{"formula": "orthorhombic SnZnCu₂Se₂S₂", "sg": "Cmm2, no. 35", "xc": "rev-vdW-DF2", "average DOS within approximately ±0.4 eV of the Fermi level [states/eV per atom]": 0.214, "excess enthalpy over a mechanical mixture of P4̄2m Cu₂ZnSnS₄ and P4̄2m Cu₂ZnSnSe₄ [meV per atom]": 6.408}
{"formula": "tetragonal AuIrTi₄", "sg": "P4/mmm, no. 123", "xc": "LDA (VWN)", "average DOS within approximately ±0.2 eV of the Fermi level [states/eV per atom]": 0.520}
{"formula": "rhombohedral GaYCO", "sg": "R3̄m, no. 166", "xc": "MACE-MPA-0 (machine-learned potential)", "polycrystalline shear modulus in the Voigt-Reuss-Hill approximation [GPa]": 68.00, "E_Hill [GPa]": 174.4, "C11 [GPa]": 220.7, "C12 [GPa]": 70.53, "C13 [GPa]": 95.23, "C33 [GPa]": 242.6}
{"formula": "Ba2CuNiO4", "sg": "C2/m", "case": "-1% biaxial strain in the (001) plane", "xc": "LDA+U", "largest single-site spin moment (m_max) [Bohr magnetons]": 0.579}
{"formula": "rhombohedral TeSe₂", "sg": "R3̄m, no. 166", "case": "+2% biaxial strain in the (0001) plane", "xc": "vdW-DF-C09", "volume [A^3/atom]": 28.2}
{"formula": "Y2S2Te", "sg": "Immm", "xc": "r²SCAN", "volume [A^3/atom]": 30.3}
{"formula": "chalcopyrite cadmium tin diarsenide", "case": "-1% biaxial strain in the (100) plane", "xc": "HSE", "volume [A^3/atom]": 28.0}
{"formula": "Hg2Zn3S4Se", "sg": "R3m", "xc": "PET-OMAD-S (machine-learned potential)", "bulk modulus [GPa]": 65}
{"formula": "rhombohedral PtTi₂N", "sg": "R3̄m, no. 166", "case": "on the lattice of Ti2RhN", "xc": "LDA", "average DOS within approximately ±0.2 eV of the Fermi level [states/eV per atom]": 0.578, "mean carrier speed at the Fermi energy [10⁵ m/s]": 3.377}
{"formula": "hexagonal ordered ScTe₀.₅Se₀.₅", "sg": "P6₃/mmc, no. 194", "xc": "GGA-PBEsol", "remark": "without LO-TO splitting", "highest optical phonon frequency at Γ [cm-1]": 266}
{"formula": "rhombohedral SnPdF₆", "sg": "R3̄, no. 148", "case": "+1.5% biaxial strain in the (0001) plane, other dimensions held", "xc": "GGA-PBEsol", "average DOS within approximately ±0.2 eV of the Fermi level [states/eV per atom]": 0.609, "elastic strain energy [meV per atom]": 0.215, "mean in-plane stress (negative in compression) [GPa]": 0.218}
{"formula": "4H-Ge", "sg": "P63/mmc", "case": "-2.4% uniaxial strain along [11-20]", "xc": "SG4", "frequency of the lowest Γ-point optical mode (negative values denote imaginary frequencies) [cm-1]": 44.71}
{"formula": "Zr3PdZn2", "sg": "P4/mmm", "xc": "GGA-PBEsol", "length of lattice vector a [Å]": 3.320, "unit cell dimension c [Å]": 9.746, "density [g/cc]": 7.896, "mean nearest-neighbour distance [Å]": 2.853}
{"formula": "Be3Zn2O5", "sg": "R3m", "xc": "GGA-PBEsol", "volume [A^3/atom]": 8.7}
{"formula": "Y2SeSTe", "sg": "Imm2", "xc": "GGA-PBEsol", "maximum phonon frequency at Γ (simulation cell) [cm-1]": 261.8, "excess enthalpy over a mechanical mixture of Immm Y₂Se₂Te and Immm Y₂S₂Te [meV per atom]": 11.05}
{"formula": "orthorhombic ordered Cd₀.₂₅Zn₀.₇₅Te₀.₅Se₀.₅", "sg": "Amm2, no. 38", "xc": "Stillinger-Weber (force field)", "Debye temperature derived from elastic moduli [K]": 249.8}